## BiOSe (I4/mmm), (103) surface, ending in OSe over 2 Bi, from the bulk band edges
DFT-r2SCAN results
IP: 4.97 eV

## Nb5Bi (Cmmm), (010) surface, ending in Nb over Nb and Nb and, on the other side, ending in NbBi over Nb
DFT-r2SCAN results
γ_avg: 1.50 J/m2
tensile surface stress averaged over both faces and all in-plane directions: 2.3 N/m

## orthorhombic zinc tantalate, zinc-on-tantalum antisite (ZnTa), 4c site (0, 0.78, 0.25), most favorable growth conditions for this defect
r2SCAN with HSE06 band edges results
remark: further charges may be stable
defect formation energy at the valence band maximum (q = -1): 6.96 eV
defect formation energy at the valence band maximum (q = -2): 6.97 eV
defect formation energy at the valence band maximum (q = -3): 7.96 eV

## In3AlP4 (P-43m, No. 215), phosphorus vacancy (VP), in the growth limit that most favours this defect
r2SCAN with HSE06 band edges results
remark: further charges may be stable
defect formation energy at the valence band maximum (q = +3): 0.89 eV
defect formation energy at the valence band maximum (q = +2): 1.26 eV
defect formation energy at the valence band maximum (q = +1): 1.34 eV
defect formation energy at the valence band maximum (q = 0): 2.58 eV
defect formation energy at the valence band maximum (q = -1): 3.81 eV
defect formation energy at the valence band maximum (q = -2): 5.95 eV

## CdInPSe (R3m, No. 160), tin-for-indium substitution (SnIn)
r2SCAN+rVV10 with HSE06 band edges results
(1+/0) donor level above the valence band: 1.35 eV
(1+/0) donor level below the conduction band: 0.01 eV

## Hf2CN(10-11) slab (R-3m, No. 166), top layer half a layer of N, then Hf
DFT-r2SCAN results
workfunction: 3.67 eV

## Heusler CuAuZn2(111) slab (Fm-3m, No. 225), top layer half a layer of Cu, then Zn
DFT-r2SCAN results
surface relaxation Δz of the outer Cu atoms (relative to the slab center, outward positive): -0.42 Å

## HgGa4As4Se (R3m, No. 160), neutral mercury vacancy (VHg), at the Hg-rich extreme
r2SCAN+rVV10 results
formation energy: 1.22 eV

## Zr(SeO3)2 (P21/c), (001) surface, ending in Se (out of SeO) over O, O (out of SeO), O, Zr, O, SeO, O, O, SeO and O, from the bulk band edges
DFT-r2SCAN results
IP: 6.89 eV

## low quartz (silica), fluorine–carbon defect pair (FO–CO)
DFT-HSE06 results
remark: C_O–F_O(0) has rearranged away from the named sites
M_tot (q = 0): 1 μ_B

## Ca3Cu2Al7(01-12) slab (R-3m, No. 166), top layer 2 Al, then Cu
DFT-r2SCAN results
mean in-plane tensile surface stress: 1.0 N/m

## BaSr2O3(10-10) slab (P-3m1, No. 164), top layer O (out of SrO), then Sr (out of SrO) and BaO, from the bulk band edges
DFT-HSE06 results
electron affinity (EA): 1.32 eV

## fergusonite yttrium niobate(110) slab, top layer YO, then O
DFT-r2SCAN results
surface formation energy: 1.25 J/m2

## AgInSbS4(011) slab (Imma, No. 74), top layer In, then Ag and, on the other side, top layer Ag, then 4 S
DFT-r2SCAN results
γ_avg: 0.40 J/m2
tensile surface stress averaged over both faces and all in-plane directions: 0.5 N/m

## Ag2InBS4 (I-4), S on In's site
r2SCAN with HSE06 band edges results
remark: further charges may be stable
unpaired electron number in the q = 0 state: 1
unpaired electron number in the q = -1 state: 0.00
unpaired electron number in the q = -3 state: 0.00

## zirconium trisulfide (P2_1/m, No. 11), nitrogen-for-sulfur substitution (NS), Wyckoff 2e, fractional coordinates (0.63, 0.25, 0.83), defect formation energy minimized over allowed chemical potentials
r2SCAN+rVV10 with HSE06 band edges results
defect formation energy at the valence band maximum (q = +2): 1.81 eV
defect formation energy at the valence band maximum (q = +1): 1.92 eV
defect formation energy at the valence band maximum (q = 0): 2.51 eV
defect formation energy at the valence band maximum (q = -1): 3.76 eV

## α-zinc pyrovanadate, zinc self-interstitial (Zn_{i})
DFT-HSE06 results
remark: further charges may be stable
(2+/1+) double donor level above the valence band: 2.54 eV
(2+/1+) double donor level below the conduction band: 1.50 eV

## zincblende indium phosphide, zirconium-for-indium substitution (ZrIn)
DD-RSH-CAM results
remark: further charges may be stable
(1+/0) donor level below the conduction band: 0.00 eV

## CaHAsO4·H2O (Pbcn, No. 60)
r2SCAN+rVV10 results
χ (monolayer): 3.07 eV
layer thickness between outermost atomic planes: 6.58 Å
layer-to-layer distance in the crystal: 7.88 Å
minimum interatomic separation between neighbouring layers: 1.82 Å

## SrFe2(P2O7)2(112) slab (P-1, No. 2), top layer O, then half a layer of O and O
r2SCAN+U results
surface formation energy: 0.81 J/m2

## Mg4ZnO5(101) slab (C2/m, No. 12), top layer Mg4ZnO5, then Mg4ZnO5, from the bulk band edges
DFT-r2SCAN results
electron affinity (EA): 0.88 eV

## Rb2Zn3S4(010) slab (Ibam, No. 72), top layer Zn, then 2 S
DFT-r2SCAN results
surface relaxation Δz of the outer Zn atoms (relative to the slab center, outward positive): -1.83 Å

## MnPd0.75Ni0.25 (P4/mmm), random alloy
DFT-r2SCAN results
average nearest-neighbor distance d(Mn–Pd): 2.69 Å
average nearest-neighbor distance d(Mn–Ni): 2.64 Å
mean nearest-neighbour Pd–Pd distance: 2.81 Å
average nearest-neighbor distance d(Pd–Ni): 2.77 Å
mean nearest-neighbour Ni–Ni distance: 2.72 Å

## MgZn7O8 (Cm, No. 8), aluminum-for-zinc substitution (AlZn), Wyckoff site 2a, x = 0.58, y = 0, z = 0.67
DFT-HSE06 results
(1+/0) donor level above the valence band: 2.77 eV
(1+/0) donor level below the conduction band: 0.04 eV